Crystal  Case  Functional  Remark  Isotropic hyperfine interaction constant of the ¹⁷O nucleus [MHz]  ¹⁷O hyperfine principal value (smallest in magnitude) [MHz]  Principal ¹⁷O HFCC (middle in magnitude) [MHz]  ¹⁷O hyperfine principal value (largest in magnitude) [MHz]
InGaZnO<sub>4</sub> in the amorphous phase  O atom (neighbours Ga at 1.84 Å (which has 4 O), Zn at 1.87 Å (4 O), Zn at 1.94 Å (5 O); 2.57 Å from the defect) at interstitial H (charge 0; as H on metal; nearest metals Zn at 2.0 Å, Ga at 2.5 Å, Zn at 2.6 Å, Ga at 2.8 Å and Ga at 3.2 Å)  LAK on r2SCAN geometries  a learned potential made the glass; the structure isn't a minimum in HSE06; this form is never the stable one in HSE06  -19.8  -10.1  -10.3  -39.0
Ga<sub>2</sub>O<sub>3</sub> in the amorphous phase  O atom (neighbours Ga at 1.91 Å (which has 5 O), Ga at 1.93 Å (4 O), Ga at 1.94 Å (3 O); 2.9 Å from the defect) at an O vacancy holding one H (charge 0; as H on metal; the missing O was bonded to 3 Ga; nearest metals Ga at 1.7 Å, Ga at 2.0 Å, Ga at 2.2 Å, Ga at 3.0 Å and Ga at 3.4 Å)  HSE06 on r2SCAN geometries  not checked against measurements; a learned potential made the glass; this form is never the stable one in HSE06  -104  -95.0  -95.0  -121
In-Ga-O in the amorphous phase (In:Ga at. ratio 1:1)  O atom (neighbours Ga at 1.87 Å (which has 5 O), In at 2.09 Å (6 O), In at 2.19 Å (4 O), In at 2.40 Å (6 O); 3.58 Å from the defect) at an O vacancy (charge +1; the missing O was bonded to 2 In and 1 Ga; nearest metals In at 2.0 Å, Ga at 3.1 Å, In at 3.1 Å, Ga at 3.2 Å and Ga at 3.2 Å)  DFT (r2SCAN)  not checked against measurements; a learned potential made the glass; this form is never the stable one in HSE06  -68.0  -56.1  -56.2  -91.6
amorphous In-Ga-Zn oxide (In:Ga:Zn = 2:3:1)  O atom (neighbours Ga at 1.87 Å (which has 3 O), Ga at 1.89 Å (4 O), Ga at 1.91 Å (4 O); 3.02 Å from the defect) at an O vacancy (charge +1; the missing O was bonded to 1 In and 2 Ga; nearest metals Ga at 1.7 Å, In at 2.1 Å, Ga at 2.6 Å, Ga at 2.6 Å and Ga at 3.4 Å)  HSE06 on r2SCAN geometries  not checked against measurements; a learned potential made the glass; this form is never the stable one in HSE06  -61.4  -54.6  -55.2  -74.6
amorphous oxide with a metal composition of In:Ga:Zn = 1:1:4  O atom (neighbours Ga at 1.84 Å (which has 4 O), Zn at 1.93 Å (4 O), In at 2.14 Å (5 O); H at 2.13 Å; 2.13 Å from the defect) at an O vacancy holding two H (charge +1; as two H on metals; the missing O was bonded to 2 In and 2 Zn; nearest metals Zn at 2.0 Å, In at 2.0 Å, Zn at 2.2 Å, In at 2.9 Å and Ga at 3.0 Å)  DFT (r2SCAN)  a learned potential made the glass; the structure isn't a minimum in HSE06; this form is never the stable one in HSE06  -38.6  -17.5  -17.7  -80.6
Ga-Zn-O in the amorphous phase (Ga:Zn at. ratio 1:1)  O atom (neighbours Ga at 1.89 Å (which has 4 O), Zn at 2.02 Å (3 O), Ga at 2.04 Å (4 O), Zn at 2.19 Å (4 O); 2.15 Å from the defect) at an O vacancy (charge +1; the missing O was bonded to 1 Ga and 2 Zn; nearest metals Ga at 1.6 Å, Zn at 1.9 Å, Zn at 1.9 Å, Zn at 3.4 Å and Zn at 3.5 Å)  HSE06 on r2SCAN geometries  not checked against measurements; a learned potential made the glass; this form is never the stable one in HSE06  -79.1  -70.0  -70.3  -96.9
amorphous oxide with a metal composition of In:Ga:Zn = 1:3:2  O atom (neighbours Ga at 1.84 Å (which has 4 O), Ga at 1.87 Å (3 O), Zn at 2.00 Å (4 O); 2.95 Å from the defect) at an O vacancy (charge +1; the missing O was bonded to 2 Ga and 2 Zn; nearest metals Zn at 1.4 Å, Ga at 1.8 Å, Zn at 2.3 Å, Ga at 2.3 Å and Ga at 3.4 Å)  DFT (r2SCAN)  not checked against measurements; a learned potential made the glass; this form is never the stable one in HSE06  -47.0  -36.5  -36.8  -67.7
amorphous Ga-Zn oxide (Ga:Zn = 5:1)  O atom (neighbours Ga at 1.82 Å (which has 3 O), Ga at 1.86 Å (4 O), Ga at 2.35 Å (5 O); 2.84 Å from the defect) at an O vacancy holding one H (charge 0; as H on metal; the missing O was bonded to 3 Ga and 1 Zn; nearest metals Ga at 1.6 Å, Ga at 1.9 Å, Ga at 2.3 Å, Zn at 2.7 Å and Ga at 3.4 Å)  LAK on r2SCAN geometries  not checked against measurements; a learned potential made the glass; this form is never the stable one in HSE06  -72.0  -51.0  -52.0  -111
Ga-Zn-O in the amorphous phase (Ga:Zn at. ratio 1:5)  O atom (neighbours Ga at 1.83 Å (which has 3 O), Ga at 1.91 Å (4 O), Zn at 2.09 Å (5 O); 2.64 Å from the defect) at an O vacancy (charge +1; the missing O was bonded to 1 Ga and 2 Zn; nearest metals Ga at 1.8 Å, Zn at 1.8 Å, Zn at 1.8 Å, Zn at 3.1 Å and Zn at 3.4 Å)  DFT (r2SCAN)  not checked against measurements; a learned potential made the glass; this form is never the stable one in HSE06  -58.7  -46.1  -46.4  -83.7
amorphous oxide with a metal composition of In:Ga:Zn = 10:1:1  O atom (neighbours In at 2.05 Å (which has 3 O), In at 2.07 Å (5 O), In at 2.08 Å (5 O); 2.78 Å from the defect) at an O vacancy (charge +1; the missing O was bonded to 3 In; nearest metals In at 1.7 Å, In at 2.2 Å, In at 2.3 Å, In at 3.2 Å and In at 3.6 Å)  DFT (r2SCAN)  not checked against measurements; a learned potential made the glass; this form is never the stable one in HSE06  -37.5  -26.2  -26.4  -60.0
amorphous oxide with a metal composition of In:Ga:Zn = 1:2:1  O atom (neighbours Ga at 1.84 Å (which has 4 O), Ga at 1.92 Å (4 O), Zn at 2.02 Å (4 O); 2.56 Å from the defect) at interstitial H (charge 0; as H on metal; nearest metals Zn at 1.7 Å, Ga at 2.5 Å, Ga at 2.8 Å, Ga at 2.9 Å and In at 2.9 Å)  DFT (r2SCAN)  a learned potential made the glass; this form is never the stable one in HSE06  -25.3  -14.7  -14.9  -46.4
In-Zn-O in the amorphous phase (In:Zn at. ratio 1:3)  O atom (neighbours Zn at 1.97 Å (which has 5 O), In at 2.06 Å (3 O), In at 2.28 Å (6 O); 3.36 Å from the defect) at an O vacancy (charge +1; the missing O was bonded to 2 In and 2 Zn; nearest metals In at 1.8 Å, In at 2.3 Å, Zn at 2.5 Å, Zn at 2.9 Å and Zn at 2.9 Å)  HSE06 on r2SCAN geometries  not checked against measurements; a learned potential made the glass; it may ionize in a larger cell; this form is never the stable one in HSE06  -45.6  -30.7  -31.1  -75.2
amorphous oxide with a metal composition of In:Ga:Zn = 3:1:2  O atom (neighbours Ga at 1.80 Å (which has 3 O), Zn at 1.98 Å (4 O), In at 2.12 Å (5 O); 2.98 Å from the defect) at an O vacancy (charge +1; the missing O was bonded to 1 In, 1 Ga and 2 Zn; nearest metals Ga at 2.0 Å, Zn at 2.1 Å, Zn at 2.3 Å, In at 2.6 Å and Ga at 3.3 Å)  DFT (r2SCAN)  not checked against measurements; a learned potential made the glass; this form is never the stable one in HSE06  -51.8  -34.9  -35.6  -84.8
amorphous oxide with a metal composition of In:Ga:Zn = 1:1:2  O atom (neighbours Ga at 1.80 Å (which has 4 O), In at 2.12 Å (4 O), Zn at 2.17 Å (4 O), Zn at 2.32 Å (4 O); 2.92 Å from the defect) at an O vacancy (charge +1; the missing O was bonded to 1 In and 2 Zn; nearest metals Zn at 2.0 Å, Zn at 2.3 Å, In at 2.3 Å, Ga at 3.3 Å and Ga at 3.5 Å)  DFT (r2SCAN)  not checked against measurements; a learned potential made the glass; it may ionize in a larger cell; this form is never the stable one in HSE06  -54.1  -45.5  -45.8  -71.1
amorphous In-Ga-Zn oxide (In:Ga:Zn = 1:4:1)  O atom (neighbours Ga at 1.87 Å (which has 4 O), In at 2.11 Å (3 O), In at 2.17 Å (5 O); 3.24 Å from the defect) at an O vacancy (charge +1; the missing O was bonded to 1 In and 2 Ga; nearest metals In at 1.6 Å, Ga at 2.6 Å, Ga at 3.1 Å, Zn at 3.3 Å and Ga at 3.4 Å)  LAK on r2SCAN geometries  not checked against measurements; a learned potential made the glass; this form is never the stable one in HSE06  -59.5  -51.4  -51.7  -75.3
In-Ga-O in the amorphous phase (In:Ga at. ratio 1:5)  O atom (neighbours Ga at 1.85 Å (which has 4 O), Ga at 1.85 Å (4 O), In at 2.13 Å (4 O); 2.86 Å from the defect) at an O vacancy (charge +1; the missing O was bonded to 1 In and 2 Ga; nearest metals Ga at 1.8 Å, In at 2.0 Å, Ga at 2.5 Å, Ga at 3.4 Å and Ga at 3.5 Å)  HSE06 on r2SCAN geometries  not checked against measurements; a learned potential made the glass  -89.0  -78.0  -78.0  -112